{"formula": "hydroxylated monoclinic ZrO2(-111), with 4.5 bridging OH per nm²", "case": "ethanol adsorbed, 1.33 nm² cell", "xc": "HSE06-D3(BJ)//r²SCAN+rVV10", "remark": "not checked against measurements; includes a rearrangement of the surface", "molecular adsorption energy (negative if bound) [eV]": -1.44}
{"formula": "periclase (magnesia)", "case": "O-site P (PO), charge +2, spin 1/2, about C2 symmetry, nucleus: O with 6 Mg at 2.07 to 2.14 Å, 3.24 Å from the atom with the most spin, mean of 2 alike", "xc": "DD-PBE0 on HSE06 geometries", "remark": "this charge is never the stable one", "¹⁷O Fermi contact term [MHz]": -4.52, "¹⁷O anisotropic HFCC A_aniso (A∥ = A_iso + 2A_aniso) [MHz]": -2.43, "quadrupolar coupling constant χ of oxygen-17 [MHz]": 0.51, "spin density integrated over the atom's Voronoi cell [electrons]": 0.013}
{"formula": "H2 adsorbed on Rh(111) precovered with 11.9 O per nm²", "case": "1.01 nm² cell", "xc": "optB88-vdW//rev-vdW-DF2", "remark": "the same calculation in rev-vdW-DF2 missed its lab check on clean surfaces", "surface binding energy of the adsorbate, E_b (negative if bound) [eV]": -0.07}
{"formula": "regular hafnium-oxygen bond near the interface of amorphous HfO2 on amorphous In2O3", "case": "1.5 Å into the amorphous HfO2 from interface 2, total charge 0, reaction: among the atoms of Hf-O + H2, a step that breaks In-O, In-O, In-O, In-O, In-O, O-Hf and H-H and forms In-O, In-O, In-O, In-O, In-O, In-O, In-O, O-H and O-H", "xc": "RPBE + transition-state theory with a kT/h prefactor", "remark": "one path at one site in one model; a more direct path may be much lower; an end point may not be fully relaxed; may include a change elsewhere in the stack; more than one step, with one saddle converged; not checked against measurements", "base-10 logarithm of the zero-point-corrected forward rate in s⁻¹ at 125 °C": 3.5, "base-10 logarithm of the zero-point-corrected forward rate in s⁻¹ at 400 °C": 7.6}
{"formula": "amorphous InGaZnO_x (In/Ga/Zn molar ratio 10/1/1)", "case": "H atom (neighbours Zn at 1.75 Å (which has 4 O), In at 2.23 Å (5 O); nearest O at 2.20 and 2.45 Å) with the most spin in its sphere at interstitial H (charge 0; as H on metal; nearest metals Zn at 1.7 Å, In at 2.2 Å, In at 2.8 Å, In at 3.0 Å and Ga at 3.2 Å)", "xc": "LAK on r²SCAN geometries", "remark": "a learned potential made the glass; the structure isn't a minimum in HSE06; this form is never the stable one in HSE06", "site-projected s spin magnetisation (PAW sphere) [electrons]": 0.204}
{"formula": "diamond cubic elemental silicon", "sg": "Fd-3m, #227", "case": "B–H defect pair (B_Si–H_i), charge-state-specific ground-state geometry", "xc": "HSE06 hybrid DFT", "relaxation volume in charge state 0 [Å³]": -7.0, "slope of the defect formation energy versus biaxial strain in the (001) plane (tensile positive) for charge state 0 [meV/%]": 54, "strain derivative of the defect formation energy for uniaxial stress along [110] (tensile strain positive), charge state 0, minimum over defect orientations [meV/%]": 4, "strain derivative of the defect formation energy for uniaxial stress along [110] (tensile strain positive), charge state 0, maximum over defect orientations [meV/%]": 46}
{"formula": "bare NiSi(010), in the setting Pnma, whose b is the shortest axis", "case": "N atom (bonded to N) of intact adsorbed N2, coverage 0.89 per nm²", "xc": "r²SCAN ΔSCF on r²SCAN+rVV10 geometries", "remark": "its lab check passed, but had no case like this; the thin slab distorts; the surface is metastable, as it has a lower form", "N 1s XPS peak position on a Fermi-referenced binding-energy scale calibrated with one measured line [eV]": 399.58}
{"formula": "RuCl2(CO)2 adspecies on the Al termination of RuAl(100)", "xc": "RPBE//rev-vdW-DF2", "remark": "the same calculation in rev-vdW-DF2 missed its lab check", "formation energy referenced to solid Ru and gas-phase CH4, H2O, HCl and H2 [eV]": 0.83}
{"formula": "clean (110) surface of molybdenum", "case": "bis(ethylcyclopentadienyl)ruthenium adsorbed on a full inhibitor layer of acetic acid (bound by AcOH → C2H3O* + O* + ½ H2; 3.9 per nm²), less one molecule per cell,, 1.54 nm² supercell", "xc": "transition-state theory on r²SCAN+rVV10", "remark": "not checked against measurements; with estimated vibrations", "E_a(molecular desorption, 250 °C) in the Arrhenius rate law [eV]": 1.09, "log10(A_des / s⁻¹) for molecular desorption at 250 °C": 18.2, "log10 of the first-order rate constant for molecular desorption in s⁻¹ at 150 °C": 5.2, "log10 of the first-order rate constant for molecular desorption in s⁻¹ at 250 °C": 7.8, "log10 of the first-order rate constant for molecular desorption in s⁻¹ at 350 °C": 9.4}
{"formula": "CH3CHC* dissociation to CH2CHC* + H* at the (211) surface of iridium", "xc": "rev-vdW-DF2", "remark": "this method missed its lab check", "intrinsic activation energy of the surface step, from the adsorbed reactant [eV]": 0.45}
{"formula": "NH2-functionalized α-cristobalite SiO2(101) (4.9 groups nm⁻²)", "case": "reaction N-H* + HfCl4 → N-HfCl3* + HCl, 1.63 nm² supercell, gas pressure 10 Pa", "xc": "transition-state theory on ωB97M-V//r²SCAN+rVV10", "remark": "r2SCAN+rVV10 missed its lab check on sticking probabilities; the slab has a lower form; the surface is metastable, as it has a lower form", "Arrhenius activation energy of the reaction from the adsorbed state at 250 °C [eV]": 1.19, "log10 of the forward rate constant from the adsorbed state (s⁻¹) at 250 °C": 0.1, "log10(k_−1/s⁻¹) for the reverse step at 250 °C": 10.6, "log10 of the reaction probability at 250 °C": -0.9}
{"formula": "amorphous Ga-Zn oxide (Ga:Zn = 5:1)", "case": "Ga atom (bonded to 4 O; 3.71 Å from the defect) at an O vacancy holding one H (charge -1; as H on metal; the missing O was bonded to 3 Ga; nearest metals Ga at 1.3 Å, Ga at 2.0 Å, Ga at 2.4 Å, Ga at 3.0 Å and Ga at 3.5 Å)", "xc": "r2SCAN meta-GGA", "remark": "such values missed their lab check; a learned potential made the glass; metals trap two of the electrons, and in HSE06 such forms are almost never as stable as charge +1", "⁷¹Ga quadrupolar coupling constant C_Q [MHz]": 26.7, "η (EFG)": 0.12}
{"formula": "gaseous SiMe2Cl", "case": "name: chlorodimethylsilicon", "xc": "ωB97M-V//ωB97X-D3(BJ)", "remark": "not checked against measurements", "first vertical ionization energy [eV]": 7.71, "adiabatic ionisation potential (AIP) [eV]": 6.57, "vertical electron affinity (VEA) [eV]": 0.80, "vertical electron detachment energy of the anion [eV]": 2.23}
{"formula": "the reaction AlH3(N(CH3)3)* → AlH2(N(CH3)3)* + H* on Al-terminated θ-CuAl2(001) precovered with 2.2 dmap per nm²", "case": "1.83 nm² cell, dmap: 1-dimethylamino-2-propoxide", "xc": "rev-vdW-DF2", "remark": "this method missed its lab check on clean surfaces' barriers; the surface itself rearranges; the saddle has no imaginary mode on a rigid slab", "intrinsic activation energy of the surface step, from the adsorbed reactant [eV]": 0.58}
{"formula": "SiHCl3/Si0.5Ge0.5(100)-p(2×2), bare surface, buckled dimers", "case": "non-dissociative adsorption, θ = 0.82 nm⁻²", "xc": "ωB97M-V//r²SCAN+rVV10", "remark": "the same calculation in r2SCAN+rVV10 missed its lab check; one random arrangement of the alloy; at best metastable, as a reacted form is lower in r2SCAN+rVV10", "adsorption energy, negative when adsorption is favourable [eV]": -0.61}
{"formula": "cubic Al3Sc (scandium trialuminide)", "sg": "Pm-3m, #221", "case": "random distribution of interstitial nitrogen, defect-to-lattice-site ratio 12.0:100", "xc": "LDA on PBEsol geometries", "density of states at the Fermi level [states/(eV atom)]": 0.36}
{"formula": "free-standing (01-11) film of 6 cation layers cut from hexagonal (P-3m1) La2O3", "case": "indices based on a 3.9 × 3.9 × 6.1 Å unit cell, -2% in-plane biaxial strain, no adsorbates", "xc": "r²SCAN+rVV10", "remark": "not checked against measurements", "bulk in-plane stress parallel to the 3.85 Å cell axis at the film's strain (negative if compressive) [GPa]": -2.41, "yy component of the bulk stress tensor at equal strain (x along the 3.85 Å cell vector, z along the film normal, positive for tension) [GPa]": -2.99, "magnitude of the in-plane shear component of the bulk stress tensor at the same strain (x along the 3.85 Å cell vector) [GPa]": 0.07, "surface stress component parallel to the 3.85 Å lattice vector (positive = tensile) [N/m]": 1.84, "τ_⊥ (surface stress normal to the 3.85 Å cell edge, tension positive) [N/m]": 1.19, "magnitude of the shear component of the surface stress along the 3.85 Å axis [N/m]": 0.01}
{"formula": "bond scission in adsorbed AlH(N(CH3)3) yielding the adsorbates AlH and N(CH3)3 on the Pt(111) facet", "xc": "harmonic transition-state theory on optB88-vdW//rev-vdW-DF2", "remark": "the same calculation in rev-vdW-DF2 missed its lab check on barriers", "log10 of the reverse reaction rate per site in s⁻¹ at unit coverages and 300 °C": 6.7}
{"formula": "Cl in place of O in the a-HfO2 stack between W(110) electrodes, with an added 6.2 O/nm²", "case": "interface 1, 1.6 Å from the electrode's outermost plane, site bonded to 1 Hf and 2 W, 8.8×10¹³ /cm²", "xc": "r2SCAN meta-GGA", "remark": "one site in one model; includes a wider rearrangement of the stack; only its sign was checked against measurements", "electron injection barrier shift (positive = EWF increase) [eV]": -0.11}
{"formula": "rupture of the Ge–H bond of the Ge model cluster GeH(GeH3)2–H by HF(aq)", "case": "reactants plus 2 explicit H2O, etchant conc. 1 M, direct non-adduct route", "xc": "LC-ωPBE-D3(BJ)/SMD//B3LYP-D4", "remark": "this method missed its lab check; ωB97M-V's barriers for Ge and SiGe are far above those from measured etch rates", "free energy of activation ΔG_act (25 °C, max. rise from reactants or any prior minimum) [kJ mol⁻¹]": 156.5, "common logarithm of the transition-state theory (TST) rate per bond per second in 1 molar etchant at 25 °C": -14.6}
{"formula": "breaking of the Si-O bond in a cluster model of SiO2, SiF3-OSiF3, on reaction with F⁻ in the aqueous phase", "case": "explicit solvation by 3 further H2O, 1 mol dm⁻³ etchant, by an associative mechanism", "xc": "LC-ωPBE-D3(BJ)/SMD//B3LYP-D4", "remark": "this method missed its lab check", "Gibbs energy change from the separated reactants to the first intermediate (adduct) at 25 °C [kJ mol⁻¹]": -42.7, "G_rel(TS2) at 25 °C (Si–O bond making, isolated reactants = 0) [kJ mol⁻¹]": -30.0, "G(INT2, adduct) − G(separated reactants) at 25 °C [kJ mol⁻¹]": -57.1, "Gibbs energy ΔG at 25 °C of the third TS referenced to the separated reactants (Si–O bond rupture accompanied by 3 hydrogen transfers) [kJ mol⁻¹]": -16.7, "Gibbs free energy change from the separated reactants to the product complex at 25 °C [kJ mol⁻¹]": -42.4}
{"formula": "zinc-blende gallium(III) phosphide", "case": "Ga-site Ti (TiGa)", "xc": "DD-RSH-CAM", "remark": "this method missed its lab check on levels", "zero-phonon line for hole capture in charge state -1 [eV]": 1.62, "reorganization energy for hole capture by the q = -1 defect [eV]": 0.14, "average vibrational quantum for hole capture by a center of charge -1 [meV]": 33, "lower limit on the Huang–Rhys factor for hole capture by a center of charge -1": 4.1, "classical hole capture barrier (q = -1) [eV]": 4.04, "emission maximum assuming radiative hole capture by a center of charge -1 [eV]": 1.49}
{"formula": "a single Cu adatom on graphene under 3% of biaxial tension", "xc": "rev-vdW-DF2", "remark": "the same calculation in r2SCAN+rVV10 missed its lab check on barriers", "activation energy for adatom hopping along the easiest direction [eV]": 0.003}
{"formula": "cubic NiSi2 (nickel disilicide)", "sg": "Fm-3m, #225", "case": "off-center H_Ni", "xc": "r²SCAN + defect scattering theory", "remark": "not checked against measurements; the real crystal may never be dilute in its defects", "residual resistivity per atomic percent in the dilute limit [μΩ cm per at.%]": 21.2}
{"formula": "La,Al-codoped polar orthorhombic (Pca2_1) ZrO2 with La on 3.12% and Al on 3.12% of the cation sites and compensating vacancies on 1.56% of the O sites", "case": "σ = 0, Zr30LaAlO63 SQS (one configuration), homogeneous P reversal through Pbcm, O anions traversing the metal planes", "xc": "r²SCAN+rVV10", "remark": "not checked against measurements", "polarisation switching barrier [meV per formula unit]": 121.7, "energy of the polarization-reversed state with respect to the starting state, for a fixed dopant arrangement [meV per formula unit]": 0.9, "c-axis spontaneous polarization, half the polarization change on switching [μC/cm2]": 66.6}
{"formula": "amorphous InGaZnO_x (In/Ga/Zn molar ratio 3/1/2)", "case": "In atom (with a share of the trapped electrons; neighbours O at 2.03, 2.17 and 2.17 Å; nearest metal In at 2.67 Å; 4.28 Å from the defect) at interstitial H (charge -1; as a hydroxyl; nearest metals Zn at 2.5 Å, Ga at 2.6 Å, Zn at 2.6 Å, Zn at 2.6 Å and In at 2.7 Å)", "xc": "r²SCAN ΔSCF", "remark": "not checked against measurements; a learned potential made the glass; it may ionize in a larger cell; metals trap two of the electrons, and in HSE06 such forms are almost never as stable as charge +1; includes a lasting rearrangement of the glass; without the cell's charged background, about 0.2 eV higher per unit of positive charge", "indium 3d core-level binding energy minus its mean value in the film without defects [eV]": -0.33}
{"formula": "gas-phase reaction cyclo[CH(CH3)CH2CH2CH2CH2CH2] → cyclo[C(CH3)CH2CH2CH2CH2CH2] + H", "xc": "r²SCAN-D4//PBE0-D3(BJ)", "remark": "not checked against measurements", "reaction enthalpy at 298 K [kJ mol⁻¹]": 377.8}
{"formula": "Si-substituted rutile TiO2 (1 Si_Ti per 8-f.u. cell)", "case": "(110) film coherently strained to SnO2, space group P1, ideal rutile axes with a ≤ b", "xc": "DFT-LDA", "remark": "not checked against measurements; for one orientation of the dopants; the cell is polar, so this may be a frozen ferroelectric's response; undoped rutile TiO2 comes out much too soft; includes local shifts around the defects", "ionic polarisation using formal charges [μC/cm2]": 13.6}
{"formula": "AlN(0001) with 0.75 ML NH2 + 0.25 ML NH3 on the surface Al atoms", "case": "reaction N-H* + Ru(EtCp)2 → N-Ru(EtCp)* + EtCpH (Ru(EtCp)2 = bis(ethylcyclopentadienyl)ruthenium), 1.00 nm² supercell, gas pressure 10 Pa", "xc": "transition-state theory on optB88-vdW//r²SCAN+rVV10", "remark": "r2SCAN+rVV10 missed its lab check on sticking probabilities; a lower path may exist; the polar slab has an unscreened field", "log10(k_−1/s⁻¹) for the reverse step at 250 °C": 12.2, "log10 of the reaction probability at 250 °C": -27.1}
{"formula": "amorphous Al2O3 surface bearing 7.2 OH groups per nm²", "case": "reaction Mo(cht)(CO)3 → Mo(cht)(CO)2* + CO (Mo(cht)(CO)3 = tricarbonyl(cycloheptatriene)molybdenum), 1.11 nm² supercell, gas pressure 10 Pa", "xc": "transition-state theory on rev-vdW-DF2//r²SCAN+rVV10", "remark": "not checked against measurements; one patch of a glass that a learned potential made; the slab has a lower form", "k_B T² d ln k_des/dT for the gaseous product at 250 °C [eV]": 0.18, "log10 of the rate coefficient for desorption of the gaseous product in s⁻¹ at 250 °C": 12.6}
{"formula": "proton bound to O at the 180° domain wall on (11-20) in R3c LiTaO3", "case": "Y-type wall, q = +1, defect at (0.625, 0.875, 0.25) in the rhombohedral cell of the paraelectric parent, 81 Å² of wall per defect", "xc": "PBEsol on r²SCAN+rVV10 geometries", "remark": "not checked against measurements; the defect changes its form as the wall passes; uncorrected for its images' field, which can attract the wall", "domain-wall binding energy of the defect (positive = bound) [eV]": 0.092, "absolute value of the defect energy difference between the two domains [eV]": 0.019}
{"formula": "gaseous TiCl2(NMe2)⁻", "case": "triplet, anion of: dichloro(dimethylamido)titanium", "xc": "B2GP-PLYP-D3(BJ)//ωB97X-D3(BJ)", "remark": "the singlet is spin-contaminated, so the true gap may differ much", "electronic energy difference (singlet minus triplet) [eV]": 0.25}